DFT results

We ran DFT-r2SCAN on a non-defective Si-O bond near the SiO₂-on-4H-SiC interface (polar faces, model 3) (0.2 Å into the amorphous SiO2 from interface 1, the Si face, (0001), of 4H-SiC against SiO2, total charge 0, reaction: Si-O + NH3 → Si-NH2 + H-O) (remark: one path at one site in one model; the bonds that change differ from those named; only H's modes are counted, with one too many at the saddle; not checked against measurements) and found that its ΔE_ZPE‡ (forward, H) is -0.034 eV, its ZPE correction to the forward barrier (D) is -0.024 eV, its change in reverse barrier height due to zero-point energy, H case is -0.004 eV, its ZPVE correction to the reverse reaction barrier with D is -0.003 eV, its zero-point energy of the products minus that of the reactants, with hydrogen is -0.030 eV and its ZPE(final state) − ZPE(initial state), D isotope is -0.021 eV.